Computed values

Formula  Symmetry  Theory  Remark  Enthalpy of formation [eV atom⁻¹]  measured
trigonal Nb2C (diniobium carbide)  P-3m1  PBE  -  -0.6  Nb2C (β): formation enthalpy -195 kJ/mol, or -0.67359 eV/atom (298.15 K)
orthorhombic SnWSe4  Imma  r2SCAN  -  -0.3  -
Ga2Te5  I4/m  PET-OMat-S (machine-learned potential)  -  -0.2  -
monoclinic AlCrB3  Cm  r2SCAN  doubtful: it includes the strain energy of another functional's geometry  0.0  -
AgMgZn  Cmcm  PBEsol  -  0.0  -
monoclinic Mg2Li3  C2/m  PBE  -  0.0  -
trigonal NbTaN2  P-3m1  PBE  doubtful: it includes the strain energy of another functional's geometry  -1.1  -
monoclinic WZn6TeN8  Pm  PBE  doubtful: it includes the strain energy of another functional's geometry  0.0  -
monoclinic AlYGaN3  C2/m  optB88-vdW  -  -1.2  -
rhombohedral Y2O3 (yttrium oxide)  R-3c  PBE  -  -3.5  Y2O3 (cubic, Ia-3): formation enthalpy -455.4 kcal/mol (298 K)
monoclinic Li2NaN3C3O3  Cm  PBE  -  -1.0  -
orthorhombic PbO (lead(II) oxide)  Pmn2_1  PBE  doubtful: it includes the strain energy of another functional's geometry  -1.1  PbO (red, P4/nmm): formation enthalpy -218.9 kJ/mol, or -1.134 eV/atom (298 K)